elementary step Si$_2$H$_6$* → SiH$_3$SiH$_2$* + H* on the Si termination of tetragonal MoSi$_2$(112) at 16.9 nm⁻² F precoverage, 1.24 nm² cell by rev-vdW-DF2 (remark: the layer has a lower arrangement that the search missed; the surface itself rearranges; the layer rearranges into a higher form than its reference, and a lower one may exist; may include a further rebuilding of the surface) → Si-H distance in the transition state (breaking bond) 1.95 Å, magnitude of the transition state's imaginary frequency (rigid slab) 746 cm-1, net Bader charge on the adsorbate in the transition state -0.03 e, zero-point correction to the forward barrier -0.04 eV
monoclinic HfO2 (P21/c), Si on Hf's site next to W on Hf's site, charge -2, spin 1, about C1 symmetry, nucleus: O with 1 Si at 1.70 Å and 2 Hf at 2.13 to 2.15 Å, 4.6 Å from the atom with the most spin by DFT-HSE06 (remark: may be spin-contaminated) → isotropic ¹⁷O hyperfine coupling a 16.5 MHz, axial ¹⁷O hyperfine coupling b (A∥ = a + 2b) 4.09 MHz, quadrupole coupling eQVzz/h of ¹⁷O 2.72 MHz, field-gradient asymmetry η 0.83, net spin on the atom (in its Voronoi cell) -0.047 electrons, net s spin on the atom (in its PAW sphere) -0.004 electrons
MoO$_2$(C5H7O2)2 on the Mo(110) surface precovered with 14.3 Al per nm², 1.75 nm² cell, acac: acetylacetonate by rev-vdW-DF2 (remark: this method missed its lab check on clean surfaces; an adsorbed state may be short-lived) → change in adsorption energy from the clean surface (positive if weaker) 0.91 eV
gas-phase reaction Ru(C2H5)Cp(CO)2 + Si(OH)(OSiH3)3 → Ru(OSi(OSiH3)3)Cp(CO)2 + C2H6, second reactant: a molecular model of a lone silanol; surface modeled: silica by PBE0-D3(BJ)//ωB97X-D3(BJ) (remark: not checked against measurements; a lower saddle may exist) → transition-state enthalpy at 298 K (relative to the separated reactants, singlet path, step 2 of 2) 128.0 kJ/mol